| Compound | Symmetry | Case | Functional | Remark | Result | lab value |
|---|---|---|---|---|---|---|
| TaSiCSn | #25 | - | GGA-PBEsol | - | density of states within about 0.2 eV of the Fermi energy 0.622 states/eV per atom | - |
| bismuth antimonide | #216 | - | RPBE | - | density of states within about 0.2 eV of the Fermi energy 0.498 states/eV per atom; mean Fermi velocity ⟨v_F⟩ 5.843 10⁵ m/s | - |
| WMoRhCo | Pmmm | at 7.5 GPa | PW91 | - | density of states within about 0.2 eV of the Fermi energy 0.553 states/eV per atom; mean Fermi velocity ⟨v_F⟩ 5.955 10⁵ m/s | - |
| ZrHfC2 | #166 | under biaxial strain of -3.6% in the (0001) plane | GGA-PBE | - | density of states within about 0.2 eV of the Fermi energy 0.140 states/eV per atom | - |
| Ti4HfN5 | #87 | - | LAK | - | density of states within about 0.2 eV of the Fermi energy 0.450 states/eV per atom | - |
| FeCrNa2F6 | #12 | - | GGA-PBE | - | density of states within about 0.2 eV of the Fermi energy 0.437 states/eV per atom; spin polarisation of the electronic states near the Fermi level -22.99 %; maximum local spin moment 3.285 Bohr magnetons | - |
| C15 Al2Ca | #227 | under biaxial strain of +2% in the (001) plane | GGA-PBEsol | - | density of states within about 0.2 eV of the Fermi energy 0.461 states/eV per atom; strain energy per atom 6.845 meV atom⁻¹; mean biaxial stress (tension positive) 2.506 GPa | - |
| NbTiC2 | #166 | - | GGA-PBEsol | - | density of states within about 0.2 eV of the Fermi energy 0.311 states/eV per atom | - |
| MoSbF | #187 | using the MoAsF cell parameters | PBE+D3(BJ) | - | density of states within about 0.2 eV of the Fermi energy 0.750 states/eV per atom; spin polarisation of the electronic states near the Fermi level 30.49 %; maximum local spin moment 0.685 Bohr magnetons | - |
| ZnPbCd2O4 | #38 | pressurized to 6 GPa | PBEsol+D3(BJ) | - | density of states within about 0.2 eV of the Fermi energy 0.115 states/eV per atom | - |
| SnZrSe4 | - | nanosheet, in-plane uniaxial ε = +2.4%, ⊥ shortest lattice translation, other dimensions kept constant | GGA-PBEsol | - | density of states within about 0.2 eV of the Fermi energy 0.214 states/eV per atom | - |
| CaCu5-type LaNi5 | P6/mmm | - | GGA-PBEsol | - | density of states within about 0.2 eV of the Fermi energy 1.211 states/eV per atom; spin polarisation of the electronic states near the Fermi level -12.70 %; maximum local spin moment 0.200 Bohr magnetons | - |
| RuZrSr2O6 | #123 | pressurized to 2 GPa | AM05 | - | density of states within about 0.2 eV of the Fermi energy 0.416 states/eV per atom; maximum local spin moment 0.926 Bohr magnetons | - |
| dinickel boride | #140 | (110)-plane biaxial strain: +2%, cell clamped out of plane | LDA | - | density of states within about 0.2 eV of the Fermi energy 0.640 states/eV per atom | - |
| La2FeAlO6 | P4/mmm | - | PBE+U | - | density of states within about 0.2 eV of the Fermi energy 0.030 states/eV per atom; spin polarisation of the electronic states near the Fermi level -5.56 % | - |
| MnLaSi2 | #63 | under biaxial strain of +3.6% in the (100) plane | RPBE | - | density of states within about 0.2 eV of the Fermi energy 0.398 states/eV per atom; spin polarisation of the electronic states near the Fermi level -8.49 %; maximum local spin moment 2.016 Bohr magnetons | unstrained MnLaSi2 (TbFeSi2 type, Cmcm): ordered moment 2.07 μB (for Mn, neutron diffraction) |
| fcc yttrium trihydride | - | under biaxial strain of +1.2% in the (001) plane | r²SCAN | - | density of states within about 0.2 eV of the Fermi energy 0.053 states/eV per atom; strain energy per atom 0.083 meV atom⁻¹; mean biaxial stress (tension positive) 0.383 GPa | - |
| Ge7C | P3m1 | +1.6% biaxial strain in the (0001) plane | GGA-PBEsol | doubtful: the k-mesh, or the interpolation on it, may be too coarse | density of states within about 0.2 eV of the Fermi energy 0.113 states/eV per atom | - |
| MnZn2Ge2 | #44 | - | WC | - | density of states within about 0.2 eV of the Fermi energy 0.432 states/eV per atom; spin polarisation of the electronic states near the Fermi level -19.40 %; maximum local spin moment 2.980 Bohr magnetons | - |
| palladium(II) selenide | #216 | - | GGA-PBE | - | density of states within about 0.2 eV of the Fermi energy 0.939 states/eV per atom; mean Fermi velocity ⟨v_F⟩ 6.011 10⁵ m/s; relative total energy (P42/m phase taken as zero) 219.2 meV atom⁻¹ | - |
| TiZrSi4 | #22 | - | GGA-PBE | - | density of states within about 0.2 eV of the Fermi energy 0.350 states/eV per atom | - |
| Cu2La | #191 | - | GGA-PBEsol | - | density of states within about 0.2 eV of the Fermi energy 0.606 states/eV per atom; mean Fermi velocity ⟨v_F⟩ 5.442 10⁵ m/s | - |
| CuPbO2 | - | sheet | GGA-PBEsol | - | density of states within about 0.2 eV of the Fermi energy 0.225 states/eV per atom | - |
| TaZrC2 | #166 | +1.2% [0001] uniaxial strain | r2SCAN+rVV10 | - | density of states within about 0.2 eV of the Fermi energy 0.267 states/eV per atom; mean Fermi velocity ⟨v_F⟩ 7.768 10⁵ m/s | - |